We ran TPSS on ordered Cd₀.₅Hg₀.₅BeTe₂ (I4̄2m) and found that its orientationally averaged effective hole mass (harmonic average) is 0.220 mₑ. We ran SevenNet-0 (machine-learned potential) on K2MgH4 (I4/mmm) and found that its single-crystal elastic constant C44 is 18.61 GPa, its Poisson's ratio (Voigt–Reuss–Hill average) is 0.235, its aggregate compressional wave velocity V_P is 5.848 km s⁻¹, its S-wave velocity of the polycrystalline material is 3.442 km s⁻¹ and its Debye temperature from elastic constants is 451.1 K. We ran WC on hafnium monosulfide (I4₁md) (remark: doubtful: the gap is so narrow that the bands may be crossed or inverted) and found that its calculated E_g (direct) is 0.060 eV. We ran r²SCAN+rVV10 on MgCd3SSe3 (P3m1) (-4.5% biaxial strain in the (0001) plane) and found that its calculated bandgap is 1.3 eV. When CaAuAs (I4₁md) is calculated with mBEEF, the formation energy from the elements is -1.0 eV per atom. We ran DFT-PBEsol on strontium aluminum niobate (C2/m) and found that its effective mass of electrons is 0.88 mₑ. When ordered Mg₀.₅Hg₀.₂₅Cd₀.₂₅Te (P3m1) is calculated with DD-PBE0, the calculated E_g (direct) is 1.187 eV. We ran r²SCAN-L on vanadium disulfide (Fmm2) and found that its calculated bandgap is 0.0 eV.